Computed values

compound  symmetry  case  method  remark  result
KLi2LuSb2  P-3m1, no. 164  (11-20) surface, 6.9 Å film  r²SCAN  -  E_vac − E_CBM 2.47 eV
manganese aluminum  Pm-3m, no. 221  rhenium on the manganese site, 1 in 16  r²SCAN  -  lattice constant a 3.034 Å; average distance from the impurity site to the 8 nearest atoms 2.604 Å; ΔV_atom/V_atom 0.269 %
Pd7InGe2  Fmmm, no. 69  silicon on the germanium site, 1 in 6  r2SCAN+SOC  doubtful: it includes the strain energy of another functional's geometry  substitution energy E_sub -0.60 eV
NbMoN2  P6_3/mmc, no. 194  (11-20) surface, 5.8 Å film  r²SCAN  -  E_vac − EF 3.71 eV
Sr2Ir  -  thin (110)-oriented layer, about 8 Å thick, with Rh for the outermost Ir  PBEsol  -  nearest-neighbor distance averaged over all atoms 3.032 Å; vertical height h between the lowest and highest atoms 5.145 Å; substituent–host NN distance in the slab 2.984 Å
Ti4NbCN4  R3m  neutral N vacancy (site 1 of 4), 40-atom cell, from the pure elements  HSE06  doubtful: it includes the strain energy of another functional's geometry  ΔEf 2.56 eV
Ca3AlO  Pm-3m  -  PET-OMat-S (machine-learned potential)  -  mean atomic volume 22.8 Å^3/atom
In4AlP2Sb3  C2, no. 5  (100) surface, 4.9 Å film  r²SCAN  -  E_vac − E_CBM 4.56 eV